{"formula": "NMe3 adsorbed on hydroxylated monoclinic ZrO2(-111), with 4.5 bridging OH per nm²", "case": "coverage 0.75 per nm², intact", "xc": "RPBE-D3//r²SCAN+rVV10", "remark": "not checked against measurements", "adsorption energy (negative if bound) [eV]": -1.02}
{"formula": "O vacancy near the interface of SiO2 on Si0.75Ge0.25(001) strained to Si", "case": "0.9 Å into the Si0.75Ge0.25 from interface 1, total charge 0, reaction: Si-Si + HF → Si-F + H-Si", "xc": "HSE06 + transition-state theory with a kT/h prefactor", "remark": "one path at one site in one model; the reactants have a lower arrangement; not checked against measurements", "log10 of the zero-point-corrected forward rate per second (at 125 °C)": 3.8, "log10 of the zero-point-corrected forward rate per second (at 400 °C)": 7.8}
{"formula": "reaction RhCp(CO)* → Rh(Cp)* + CO* on Rh(211)", "xc": "harmonic transition-state theory on r²SCAN+rVV10//rev-vdW-DF2", "remark": "the same calculation in rev-vdW-DF2 missed its lab check on barriers; the slab's lower magnetic state isn't used", "log10 of the forward rate constant in s⁻¹ (200 °C)": 9.4, "log10 of the forward rate constant in s⁻¹ (300 °C)": 10.1, "log10 of the forward rate constant in s⁻¹ (400 °C)": 10.5, "log10 of the backward rate constant in s⁻¹ (300 °C, per site at unit coverages)": 8.5}
{"formula": "beta-Si3N4", "case": "C–O complex (C_N–O_i), charge -1, on the N site with 3 Si at 1.73 to 1.74 Å, atom: C with 1 O at 1.49 Å and 3 Si at 1.84 Å, part of the defect", "xc": "DFT (r2SCAN)", "Bader charge of C (ground state) [e]": -1.68}
{"formula": "Ir_Ru in a-Ru50Ti50", "case": "mean over sites", "xc": "PBEsol on r²SCAN geometries", "remark": "not checked against measurements; a learned potential made the glass", "substitution energy (against bulk Ir and bulk Ru) [eV]": -0.63}
{"formula": "perovskite SrTiO3 with 1 Nb for Ti and 1 N for O in 8 formula units", "case": "lowest arrangement found, stress-free, space group P1, pseudocubic axes a ≤ b ≤ c", "xc": "PBEsol on r²SCAN+rVV10 geometries", "remark": "this method missed its lab check", "optical permittivity along a": 6.17, "optical permittivity along b": 6.22, "optical permittivity along c": 6.25}
{"formula": "C DB (C3≡C•, central C on a top-layer Si site) near the SiO2/4H-SiC interface (polar faces, model 4)", "case": "0.9 Å into the 4H-SiC from interface 1, the Si face, (0001), of 4H-SiC against SiO2, total charge 0, reaction: C-H + H′2 → C-H′ + HH′", "xc": "r²SCAN + transition-state theory with a kT/h prefactor", "remark": "one path at one site in one model; the same calculation in HSE06 missed its lab check", "log10 of the zero-point-corrected forward rate per second (at 125 °C)": -38.5, "log10 of the zero-point-corrected forward rate per second (at 400 °C)": -17.3, "log10 of the zero-point-corrected reverse rate per second (at 125 °C)": -38.5, "log10 of the zero-point-corrected reverse rate per second (at 400 °C)": -17.3}
{"formula": "bulk SnO2 (P42/mnm) in which Ti substitutes for 6.25 mol% of the Sn (dopant density 1.7×10²¹ cm⁻³)", "case": "periodic array of neutral dopants, at the undoped r2SCAN lattice, no spin-orbit coupling", "xc": "HSE06 on r²SCAN geometries", "remark": "this method missed its lab check", "computed change in the band gap on doping (between the host-like band edges) [eV]": 0.159}
{"formula": "clean ruthenium (0001) surface", "case": "reaction [CHO2]* + Ru(EtCp)2 → EtCp* + [CHO2]Ru(EtCp)* (Ru(EtCp)2 = bis(ethylcyclopentadienyl)ruthenium) at a full inhibitor layer of HCOOH (bound by HCOOH → CHO2* + ½ H2; 7.6 per nm²), 1.57 nm² cell", "xc": "r²SCAN+rVV10", "remark": "not checked against measurements; from a constrained structure, not a true saddle; its electronic state is in doubt", "transition-state energy (relative to the separated reactants) [eV]": 4.10, "activation barrier (from the adsorbed state) [eV]": 5.02}
{"formula": "4H-SiC", "case": "In on the Si site (In_Si), 4H polytype, charge -1, on the Si site with 4 C at 1.89 to 1.90 Å", "xc": "DFT (r2SCAN)", "Bader charge of C (mean over 4 atoms 2.1 Å from the defect's centre) [e]": -2.53, "Bader charge of Si (mean over 11 atoms 3.1 Å from the defect's centre) [e]": 2.74}
{"formula": "splitting of the Ge–Ge bond of the SiGe model cluster Ge(GeH3)(SiH3)(OH)-GeH3 on reaction with the F⁻ anion under aqueous conditions", "case": "3 further explicit waters, etchant at 1 mol/L, direct path with no adduct", "xc": "ωB97M-V/SMD//B3LYP-D4", "remark": "this method missed its lab check", "Gibbs energy of the reactant complex relative to the separated reactants (25 °C) [kJ/mol]": 27.2, "Gibbs energy of the intermediate relative to the separated reactants (with the bond broken and a new group on the center, 25 °C) [kJ/mol]": 111.2, "Gibbs energy of the second transition state relative to the separated reactants (H transfer, 25 °C) [kJ/mol]": 132.2, "Gibbs energy of the product complex relative to the separated reactants (25 °C) [kJ/mol]": 46.5}
{"formula": "the aqueous equilibrium [HfF2(H2O)6]²⁺ + F⁻ ⇌ [HfF3(H2O)5]⁺ + H2O", "xc": "r²SCAN-D4/SMD//B3LYP-D4 with 12 explicit outer waters", "remark": "the same calculation in ωB97M-V/SMD missed its lab check; the method's mean absolute error on like measurements is 1.9 log units", "log10 of the binding constant at 25 °C": 7.9}
{"formula": "H at an interstitial site in a-InGaZnO4", "case": "mean over O sites bonded to 1 In + 1 Ga + 2 Zn", "xc": "DFT (r2SCAN)", "remark": "a learned potential made the glass; not checked against measurements", "energy relative to the average O site (charge +1) [eV]": 0.09}
{"formula": "gaseous Mo(CO)(NH3)⁻", "case": "quartet, anion of: ammine(carbonyl)molybdenum", "xc": "B2GP-PLYP-D3(BJ)//ωB97X-D3(BJ)", "electronic energy of the sextet relative to the quartet [eV]": 0.29}
{"formula": "Si–C bond cleavage by aqueous HF2⁻ in the low-k organosilicate cluster model SiF3-CH3", "case": "6 further explicit waters, etchant at 1 mol/L, associative path", "xc": "ωB97M-V/C-PCM//B3LYP-D4", "remark": "this method missed its lab check", "Gibbs energy of the reactant complex relative to the separated reactants (25 °C) [kJ/mol]": 35.4, "Gibbs energy of the first intermediate relative to the separated reactants (adduct, 25 °C) [kJ/mol]": 18.1, "Gibbs energy of the second transition state relative to the separated reactants (Si-F forms and H transfer, 25 °C) [kJ/mol]": 40.7, "Gibbs energy of the second intermediate relative to the separated reactants (adduct, 25 °C) [kJ/mol]": 30.4, "Gibbs energy of the third transition state relative to the separated reactants (Si-C breaks and H transfer, 25 °C) [kJ/mol]": 117.2, "Gibbs energy of the product complex relative to the separated reactants (25 °C) [kJ/mol]": -94.8}
{"formula": "single Ti atom adsorbed on the Cu(111) surface at a biaxial tensile strain of 1.5%", "xc": "r²SCAN+rVV10", "distance to the nearest Cu atom (at its lowest site) [Å]": 2.47, "height above the clean surface's outermost atom (at its lowest site) [Å]": 1.90, "Bader charge (at its lowest site) [e]": 0.96, "magnitude of its Hirshfeld spin moment (at its lowest site) [μB]": 1.89}
{"formula": "O-site-doped In2O3 (Ia-3) with [Cl]/([Cl] + [O]) = 2.08% (9.5×10²⁰ cm⁻³)", "case": "periodic array of neutral dopants, at the undoped r2SCAN lattice, no spin-orbit coupling", "xc": "DFT (r2SCAN)", "remark": "not checked against measurements", "shift of the valence band edge on doping (aligned at the host's cores) [eV]": -0.033, "spectral weight kept by the valence band edge [%]": 97, "share of the valence band edge on Cl [%]": 0.7, "shift of the conduction band edge on doping (aligned at the host's cores) [eV]": -0.016, "spectral weight kept by the conduction band edge [%]": 98, "share of the conduction band edge on Cl [%]": 0.8}
{"formula": "uncovered amorphous HfO2 surface", "case": "etch step *OH + *OH → *O + H2O(g) (H2O forming from OH and a neighbouring OH; once the site has reacted with 2 HF), 1.19 nm² cell", "xc": "r²SCAN+rVV10", "remark": "not checked against measurements; a better way to the gas may need less; one patch of a glass that a learned potential made; the initial surface may have a lower form", "overall barrier (largest rise from any state to a later one, desorption included) [eV]": 2.17}
{"formula": "clean Si(100)-p(2×2) with buckled dimers", "case": "C atom (in C4H10N; bonded to 3 H and C; one of 2 alike) of reacted SiH3(NEt2) (split into SiH3 (on Si) and C4H10N (on Si)), coverage 0.85 per nm²", "xc": "r²SCAN on r²SCAN+rVV10 geometries", "remark": "other products may be lower", "Bader charge of C (ground state) [e]": 0.06, "Bader charge of C (with the core hole, counting its charge) [e]": -1.10, "adsorbate's gain of Bader electrons with the core hole (which overstates the charge transfer)": 0.16, "range of the initial-state C 1s shifts over the like atoms (highest less lowest) [eV]": 0.07}
{"formula": "rutile TiO2 with 2 Al for Ti and 1 O vacancy in 16 formula units", "case": "lowest arrangement found, (101) film clamped to the lattice of RuO2, space group P1, the ideal rutile cell's axes, single domain at 0 K and fixed strain", "xc": "r²SCAN+rVV10 with PBEsol's Born charges and ε∞", "remark": "this method missed its lab check; the rutile cell can't hold a distortion that may lower it; for one orientation of the dopants; the cell is polar, so this may be a frozen ferroelectric's response; r2SCAN+rVV10 missed a lab check of how strain shifts anatase's soft mode; undoped rutile TiO2 comes out much too soft", "polarization induced by 1 MV/cm (normal to the film, in the softer sense) [μC/cm²]": 16.10, "energy density stored at 1 MV/cm (normal to the film, in the softer sense) [J/cm³]": 6.38}
{"formula": "gaseous CH3OCH2C(CH3)OC(O)CH3", "xc": "ωB97M-V//ωB97X-D3(BJ)", "remark": "not checked against measurements", "adiabatic electron affinity (the anion is in loosely held pieces) [eV]": 1.30}
{"formula": "ZrO2:Ge (P21/c monoclinic, Ge on 12.5% of cation sites) with the dopants filling neighbouring cation layers in turn, the layers normal to the b axis of the polar phase", "case": "stress-free, Zr28Ge4O64 cell", "xc": "hybrid DFT (HSE06)", "remark": "not checked against measurements", "shortest edge of the pseudocubic cell [Å]": 5.090, "middle edge of the pseudocubic cell [Å]": 5.118, "longest edge of the pseudocubic cell [Å]": 5.357}
{"formula": "O interstitial in 3:1:1 (In:Ga:Zn) amorphous In-Ga-Zn oxide", "case": "mean over sites, Fermi level at the conduction band minimum, against ½O2", "xc": "HSE06 (relaxed in HSE06)", "remark": "a learned potential made the glass; not checked against measurements, and a related check on crystals missed", "formation energy (charge 0) [eV]": 0.82, "formation energy (charge -1) [eV]": 0.58, "formation energy (charge -2) [eV]": -0.47}
{"formula": "amorphous InGaZnO_x (In/Ga/Zn molar ratio 10/1/1)", "case": "In atom (bonded to 6 O; 2.75 Å from the defect) at interstitial H (charge +1; as a hydroxyl; nearest metals In at 2.5 Å, In at 2.7 Å, Ga at 2.7 Å, In at 2.8 Å and In at 2.9 Å)", "xc": "LAK on r²SCAN geometries", "remark": "such values missed their lab check, which had only other elements; a learned potential made the glass; includes a lasting rearrangement of the glass", "quadrupole coupling C_Q of ¹¹⁵In [MHz]": 185}